Simulation summary

| crystal | system | functional | remark | E_ads,nl (nonlocal dispersion part of the adsorption energy) [eV] |
|---|---|---|---|---|
| tin(IV) dimethylamide adsorbed on the bare (110) surface of Ta | coverage 0.81 per nm², reacted: split into SnC6H18N3 (on Ta), C2H4N (on Ta) and 2 × H (on Ta), 1 Sn-N and 2 C-H bonds opened | r²SCAN+rVV10 | - | -1.23 |
| Ta(NtBu)(NEt2)3 adsorbed on fluorinated rutile SnO2(110), with 4.7 terminal F and 4.7 bridging F per nm² | coverage 0.58 per nm², intact | r²SCAN+rVV10 | the gap nearly closes, so it's sensitive to the cell and method | -1.08 |